Computed values

Y on Hf's site next to a vacancy of O in HfO2 in Pca21 (charge 0, spin 1/2, on the O site with 3 Hf at a mean 2.10 Å, about C1 symmetry, nucleus: Hf with 6 O at 2.03 to 2.20 Å, with the most spin) was studied in PBEsol on HSE06 geometries (remark: the electron may be partly the host's own), where its integrated spin magnetization in the atom's Voronoi volume equals 0.231 electrons.